Computed values

HSE gives F on O's site next to Ge on Al's site in α-Al2O3 [R-3c] (charge +1, spin 1/2, about C1 symmetry, nucleus: Al with 6 O at 1.86 to 1.97 Å, 3.55 Å from the atom with the most spin) (remark: this charge is never the stable one; the isotropic part lacks core polarization) an isotropic ²⁷Al HFCC of 7.79 MHz and an axial part b of the aluminum-27 hyperfine interaction (A∥ = A_iso + 2b) of 0.90 MHz.

PBEsol on HSE06 geometries predicts that the complex formed by Al-site Li and Al-site Sc in 2H-aluminum nitride (charge +1, spin 3/2, about Cs symmetry, nucleus: Al with 4 N at 1.85 to 1.91 Å, 1.91 Å from the atom with the most spin, mean of 2 alike) (remark: the isotropic part lacks core polarization) has an isotropic ²⁷Al HFCC of -6.65 MHz and an axial part b of the aluminum-27 hyperfine interaction (A∥ = A_iso + 2b) of 0.39 MHz.